Ni3Cr(PO4)4 (space group Pm); r2SCAN+U; resistivity–mean free path product along the worst axis: 879 ×10⁻¹⁶ Ω m²; spin polarization P of the electric current: 100 %
In₅FeSc (space group P4/mmm); DFT-r2SCAN; resistivity–mean free path product along the worst axis: 38.6 ×10⁻¹⁶ Ω m²
Ca2MnIr3Ge4 (space group P-4m2); DFT-r2SCAN; resistivity–mean free path product along the worst axis: 50.2 ×10⁻¹⁶ Ω m²
BiZnAu₄La₂ (space group P-3m1); DFT-r2SCAN; resistivity–mean free path product along the worst axis: 51.5 ×10⁻¹⁶ Ω m²
SrIrO3 (space group C2/c); DFT-r2SCAN; resistivity–mean free path product along the worst axis: 30.2 ×10⁻¹⁶ Ω m²; spin polarization P of the electric current: -99 %
Zn₂NiSr₂ (space group C2/m); DFT-r2SCAN; resistivity–mean free path product along the worst axis: 29.9 ×10⁻¹⁶ Ω m²
Ca₄SiAs (space group P4/mmm); DFT-r2SCAN; resistivity–mean free path product along the worst axis: 33.5 ×10⁻¹⁶ Ω m²
Sc2Mn4Zn3C3 (space group C2/c); DFT-r2SCAN; resistivity–mean free path product along the worst axis: 49.1 ×10⁻¹⁶ Ω m²
GaZn₃Hf₂ (space group Fmmm); DFT-r2SCAN; resistivity–mean free path product along the worst axis: 18.7 ×10⁻¹⁶ Ω m²
CoNiRa₂S₄ (space group P4mm); DFT-r2SCAN; resistivity–mean free path product along the worst axis: 260 ×10⁻¹⁶ Ω m²
VHfCAs (space group P6₃mc); DFT-r2SCAN; resistivity–mean free path product along the worst axis: 41.2 ×10⁻¹⁶ Ω m²
InAgSc₂ (space group P4/mmm); DFT-r2SCAN; resistivity–mean free path product along the worst axis: 15.8 ×10⁻¹⁶ Ω m²
GaNi₄Mn₃ (space group I4/mmm); DFT-r2SCAN; resistivity–mean free path product along the worst axis: 14.0 ×10⁻¹⁶ Ω m²; spin polarization P of the electric current: 75 %
Zn₂Ag₃Mg₄ (space group C2/m); DFT-r2SCAN; resistivity–mean free path product along the worst axis: 11.6 ×10⁻¹⁶ Ω m²
CuTi₂Sb₃ (space group P-4m2); DFT-r2SCAN; resistivity–mean free path product along the worst axis: 49.5 ×10⁻¹⁶ Ω m²; spin polarization P of the electric current: -4 %
Zn₃Sr₃Si₂ (space group Cmcm); DFT-r2SCAN; resistivity–mean free path product along the worst axis: 59.7 ×10⁻¹⁶ Ω m²